{"formula": "aluminum occupying Ge or Si lattice sites at the interface of Si0.75Ge0.25 on (110)-oriented silicon", "case": "0.6×10¹⁴ per cm²", "xc": "r2SCAN", "remark": "the alloy is an ordered stand-in", "segregation energy from bulk Si [eV]": -0.14, "segregation energy from bulk Si0.75Ge0.25 [eV]": 0.02}
{"formula": "Ge in place of Si at the interface of SiO2 on Si(110), graded model", "case": "0.8×10¹⁴ per cm²", "xc": "r2SCAN", "remark": "an idealized interface; this method failed its lab check", "segregation energy from bulk Si [eV]": -0.11, "dopant-induced potential step at the SiO2/Si interface (positive when SiO2 bands rise relative to Si) [eV]": -0.01}
{"formula": "Ge-for-Ga substitution at the Au/β-Ga2O3 interface, Au(001) on β-Ga2O3(100)", "case": "0.71×10¹⁴ per cm²", "xc": "r2SCAN", "remark": "an idealized interface; this method failed its lab check on Si and Ge", "ΔE_seg (bulk β-Ga2O3 → interface) [eV]": -0.16, "electron Schottky barrier height shift, doped minus undoped [eV]": 0.06}
{"formula": "Si in place of Ga at the interface of InAs on GaSb(001)", "case": "1.33×10¹⁴ per cm²", "xc": "HSE06", "segregation energy from bulk GaSb [eV]": -0.04}
{"formula": "sulfur replacing silicon at the interface between type-B CoSi2(111) and Si(111)", "case": "0.65×10¹⁴ per cm²", "xc": "r2SCAN", "remark": "the contact is strongly strained; an idealized interface; this method failed its lab check", "segregation energy from bulk Si [eV]": -1.82, "segregation energy from bulk CoSi2 [eV]": -1.20}
{"formula": "F_i at the TiSi(001)/Si(111) interface", "case": "1.95×10¹⁴ per cm²", "xc": "HSE06", "remark": "another sort of site lies lower; the contact is strongly strained; an idealized interface; the same calculation in r2SCAN failed its lab check", "segregation energy from bulk Si [eV]": -0.77, "segregation energy from bulk TiSi [eV]": -1.15, "partition energy in TiSi relative to Si [eV]": 0.38}
{"formula": "platinum substitution for titanium at the Ti5Si3(10-11)/Si(001) interface", "case": "1.69×10¹⁴ per cm²", "xc": "r2SCAN", "remark": "another sort of site lies lower; a nearly equal site gives another shift; the contact is strongly strained; an idealized interface; this method failed its lab check", "segregation energy from bulk Ti5Si3 [eV]": -0.03}
{"formula": "zinc substituted for germanium or silicon at the interface of Ge grown on Si(001)", "case": "1.69×10¹⁴ per cm²", "xc": "HSE06", "segregation energy from bulk Si [eV]": -0.92, "segregation energy from bulk Ge [eV]": 0.11, "E(impurity in Ge) − E(impurity in Si) [eV]": -1.04}